Calculated properties

## Ba₂ScHO₃ (I4mm, No. 107)
r2SCAN+rVV10 results
density: 5.29 g/cm³
energy above competing phases: 11 meV/atom
cohesive energy: 5.65 eV/atom

## MgFe₂F₇ (P-1, No. 2), transition: Curie
r2SCAN+U fit to orders, Monte Carlo results
Curie temperature by the fit to orders: 108 K

## Y₃SBr₇ (P3m1, No. 156)
r2SCAN+rVV10 results
formation energy: -2.15 eV/atom

## LiBaCl₃ (Ama2, No. 40)
BEEF-vdW results
density: 3.05 g/cm³